When Zn on Si's site next to a vacancy of Si in diamond cubic Si [Fd-3m] (charge -2, spin 1, about C3v symmetry, nucleus: Si with 4 Si at 2.36 to 2.37 Å, 3.98 Å from the atom with the most spin, mean of 6 alike) is calculated with DD-PBE0 on HSE06 geometries (remark: rough, as it's sensitive to the k-mesh; the isotropic part lacks core polarization), the ²⁹Si Fermi contact term is -10.6 MHz and the anisotropic HF interaction constant b for ²⁹Si (defined by A∥ = a + 2b) is -1.82 MHz.